methylated amorphous SiO2 (a model of SiOCH), with 2.8 Si-CH3 and 1.4 OH per nm², Si2Cl6 adsorbed, 1.45 nm² cell by transition-state theory on r²SCAN+rVV10 (remark: not checked against measurements; one patch of a glass that a learned potential made; the slab may have a lower form) → E$_a$(molecular desorption, 250 °C) in the Arrhenius rate law 0.42 eV, log10(A$_{des}$ / s⁻¹) for molecular desorption at 250 °C 16.8, log10 k$_{des}$ (k$_{des}$ in s⁻¹) for desorption of the intact molecule at 150 °C 11.7, log10 k$_{des}$ (k$_{des}$ in s⁻¹) for desorption of the intact molecule at 250 °C 12.7